DFT results

When an unsupported 6-cation-layer slab model of the rutile (P42/mnm) TiO2 (110) surface (2×1 cell, bare, 1 Mg_Ti + 1 V_O per 38 Å² cell, dopants in the second cation layer) is calculated with r2SCAN on r2SCAN+rVV10 geometries (remark: the same calculation in r2SCAN+rVV10 missed its lab check), the Mg dopant segregation energy from the center of the film (negative favors segregation) is 0.073 eV per Mg. We ran LDA on r2SCAN+rVV10 geometries on a free-standing wurtzite (P6_3mc) ZnO(10-10) slab with 6 cation layers (2×1, bare, 1 Mg for Zn per cell (34 Å²), dopants in the cation layer just beneath the outermost one) (remark: the same calculation in r2SCAN+rVV10 missed its lab check) and found that its Mg dopant segregation energy from the center of the film (negative favors segregation) is 0.008 eV per Mg.